DFT (PBEsol) run on FeHgC4N4S4 (No. 82), Br atom occupying a S lattice site, site fraction 1/8 finished: lattice constant a = 11.21 Å, lattice constant c = 4.691 Å, mean distance from the doped site to its nearest neighbour = 1.792 Å, change in volume per atom = 1.694 %